DFT results

aluminum nitride (AlN) (P6₃mc, No. 186), ordered alloy with scandium at a site fraction x = 1/2 on the aluminum sublattice, B4 parent lattice, cell formula AlScN₂, cell symmetry P3m1, total charge 0, layered ordering with complete (0001) planes of Sc
functional: RPBE
mean lattice constant a (of the host's cell): 3.356 Å
mean lattice constant c (of the host's cell): 5.250 Å

Si (Fd-3m), ordered alloy with Pb on 1 of 16 Si sites, neutral Si15Pb cell of symmetry F-43m
functional: RPBE
mean lattice constant a (of the host's cell): 5.591 Å